{"compound": "tetragonal Ba5Bi3O", "space_group": "I4/mcm", "method": "r2SCAN", "bulk modulus B [GPa]": 27}
{"compound": "Ba2Sc2O5", "space_group": "Pbam", "system": "interstitial F", "method": "r2SCAN", "remark": "may include the filling of a band", "F binding energy (one added atom) [eV]": 3.42}
{"compound": "SrBiO3", "space_group": "P21/c", "system": "(100) surface", "method": "r2SCAN", "γ_surf [J m⁻²]": 0.70}
{"compound": "monoclinic Ga2GeBr8", "space_group": "C2/m", "method": "r²SCAN+rVV10, harmonic", "lowest Γ-point optical phonon frequency (r2SCAN, negative if imaginary) [1/cm]": 33, "r2SCAN frequency of the highest-lying Γ phonon before the LO-TO correction [1/cm]": 300, "lowest r2SCAN vibrational frequency among modes that double the unit cell (negative for an imaginary mode) [1/cm]": 12, "frequency of the leading phonon instability in r²SCAN (negative, 0 if no mode is unstable) [1/cm]": 0, "r²SCAN maximum phonon frequency ω_max [1/cm]": 316, "mean phonon wavenumber at the r²SCAN level [1/cm]": 118}
{"compound": "cubic double perovskite Ba2YbTaO6", "system": "(210) surface", "method": "r²SCAN+rVV10", "γ_surf [J m⁻²]": 1.54}
{"compound": "monoclinic LiNdO2", "space_group": "P2_1/c", "method": "r2SCAN", "shear modulus G [GPa]": 64, "Young's modulus E [GPa]": 162}
{"compound": "monoclinic Na2LaCu2Te4", "space_group": "C2/m", "system": "spin-restricted", "method": "r²SCAN+rVV10", "D_calc [g/cm³]": 5.33, "cohesive energy per atom [eV atom⁻¹]": 3.64, "Fermi-level density of states [per eV per atom]": 0.384}
{"compound": "tetragonal Ga4Sb3As", "space_group": "I-42m", "method": "r²SCANh", "magnetic moment per atom [μB/atom]": 0.00}
{"compound": "orthorhombic Y2Cu2Ge3", "space_group": "Cmcm", "method": "r2SCAN", "average volume per atom [Å^3/atom]": 18.2}
{"compound": "cubic CeCrF6", "space_group": "Fm-3m", "method": "r²SCAN+U", "average volume per atom [Å^3/atom]": 18.6}
{"compound": "orthorhombic CdInON", "space_group": "Pca2_1", "method": "r2SCAN", "shear modulus G [GPa]": 34, "Young's modulus E [GPa]": 92}
{"compound": "orthorhombic Zr3Mn2Ga6", "space_group": "Pmmn", "system": "(011) surface", "method": "r2SCAN", "remark": "on the Mn side of (011), next to Mn", "activation barrier Ea for NH3(ads) dissociation calculated with the r2SCAN functional [eV]": 0.75, "energy of dissociatively adsorbed NH3 with adjacent fragments, using the r²SCAN functional [eV]": -2.02, "r2SCAN transition-state energy for NH3 dissociation [eV]": -0.269}
{"compound": "monoclinic Cd5TeS4", "space_group": "Cm", "method": "HSE06", "magnetic moment per atom [μB/atom]": 0.00}
{"compound": "orthorhombic PbS", "space_group": "Cmcm", "system": "neutral vacant S site, S-rich limit", "method": "HSE06+D3", "energy of formation [eV]": 2.45}
{"compound": "tetragonal SrRu2P2", "space_group": "I4/mmm", "system": "H interstitial defect", "method": "r2SCAN", "remark": "in a cell of 10 atoms", "H binding energy (one added atom) [eV]": -0.47, "V(host + one H atom) − V(host) [Å³]": 4.1}
{"compound": "tetragonal CuZn2GaTe4", "space_group": "I-42m", "system": "K-for-Zn substitution", "method": "r²SCAN, against HSE06's band edges", "defect acceptor level above the valence band edge [eV]": 0.12, "distance of the deepest charge transition level from the closer band edge [eV]": 0.12}
{"compound": "Fe8Al2Si", "space_group": "C2/m", "method": "PBEsol", "average volume per atom [Å^3/atom]": 10.9}
{"compound": "cubic Fe3Ir", "space_group": "Fm-3m", "system": "(211) surface", "method": "r2SCAN", "γ_surf [J m⁻²]": 2.70}
{"compound": "monoclinic La2ZnNiO6", "space_group": "P2_1/c", "system": "(11-2) surface, on: anion", "method": "r²SCAN+U", "anion-site hydrogen adsorption energy ΔE_ads [eV]": -2.50}
{"compound": "orthorhombic PbLaCuS3", "space_group": "Pnma", "method": "r²SCAN+rVV10", "bulk modulus B [GPa]": 70}
{"compound": "orthorhombic ZnTa2O6", "system": "Si interstitial defect", "method": "the study of a defect (r²SCAN, against HSE06's band edges, with one trapped carrier's self-interaction removed)", "defect formation energy at mid-gap under the most favorable growth conditions [eV]": -2.34, "energy to form the interstitial from its elemental reservoir at a mid-gap Fermi level [eV]": -4.39}
{"compound": "orthorhombic Ac3InS6", "space_group": "Cmc2_1", "method": "r²SCAN+rVV10", "heat of formation [eV atom⁻¹]": -2.12}
{"compound": "hexagonal CeNi4Zn", "space_group": "P-6m2", "method": "r2SCAN", "D_calc [g/cm³]": 8.72, "energy above the convex hull of competing phases [meV atom⁻¹]": 54, "cohesive energy per atom [eV atom⁻¹]": 4.31, "Fermi-level density of states [per eV per atom]": 0.93}
{"compound": "monoclinic BaMg7Zn56O64", "space_group": "Cm", "method": "HSE06", "calculated electronic band gap Eg with SOC included [eV]": 2.80}
{"compound": "tetragonal Eu2AuPb", "space_group": "P4/mmm", "method": "r2SCAN", "heat of formation [eV atom⁻¹]": -0.78}
{"compound": "monoclinic CdAlSbS", "space_group": "Cc", "method": "r²SCAN+rVV10", "lowest hole effective mass in any crystal direction [mₑ]": 0.47, "maximum eigenvalue of the hole effective-mass tensor [mₑ]": 3.06, "abs(Ev↑ − Ev↓) [eV]": 0.00, "energy separation between the highest and second-highest valence bands at the VBM k-point [eV]": 0.62}
{"compound": "KGeP", "space_group": "P63mc", "method": "r²SCAN+rVV10", "heat of formation [eV atom⁻¹]": -0.39}
{"compound": "Sr2Rh3Ge", "space_group": "R-3m", "system": "(20-25) surface", "method": "r2SCAN", "electron work function [eV]": 2.88}
{"compound": "hexagonal BaPd6Ga4", "space_group": "P-6m2", "method": "r2SCAN", "heat of formation [eV atom⁻¹]": -0.70}
{"compound": "BeCdSn2P4", "space_group": "I-4", "method": "r2SCAN", "high-frequency dielectric constant ε∞ (r2SCAN)": 10.28}
{"compound": "cubic Sr26InO27", "space_group": "Fm-3m", "method": "r²SCAN0", "remark": "the magnetic order is undecided", "magnetic moment per atom [μB/atom]": 0.02}
{"compound": "orthorhombic Ti2CoNi5", "space_group": "Cmcm", "method": "r2SCAN", "average energy of a set of vacancies [eV]": 1.83}